{"formula": "Ca2Pt", "sg": "No. 62", "xc": "r2SCAN", "width of the hyperbolic range of photon energy [eV]": 0.00, "chroma C*": 27, "lightness L*": 82, "redness a*": -6, "yellowness b*": 27, "least plasma energy over polarisations [eV]": 2.77}
{"formula": "SrMgIn6", "sg": "No. 225", "xc": "r2SCAN", "width of the hyperbolic range of photon energy [eV]": 0.00, "chroma C*": 2, "lightness L*": 94, "redness a*": 1, "yellowness b*": 2, "least plasma energy over polarisations [eV]": 7.27}